{"compound": "the gas-phase dissociative electron attachment e⁻ + BH2(NEtMe) → BH2 + NEtMe⁻", "method": "B2GP-PLYP-D3(BJ)//ωB97X-D3(BJ)", "remark": "not checked against measurements", "thermochemical threshold energy at 0 K [eV]": 4.98}